1. CsTiBr₃ (cesium titanium bromide) (No. 194): r²SCAN+rVV10 density 4.47 g/cm3, energy relative to the most stable decomposition products -50 meV per atom, E_coh 3.74 eV/atom
2. La₂PtH₃O₂ (No. 12): DFT-r2SCAN ΔHf -1.95 eV/atom
3. Bi₂Se₃ (bismuth selenide) (No. 11): HSE06+D3 calculated direct gap Eg^dir 1.05 eV, density 8.00 g/cm3 [experimental value: Bi2Se3 (R-3m): density 7.66 g/cm³; Bi2Se3 (rhombohedral, R-3m): band gap 0.3 eV (single crystal)]
4. Ta₅IrSi₂ (tantalum iridium silicide) (No. 140), spin-paired calculation: DFT-PBE ΔHf -0.52 eV/atom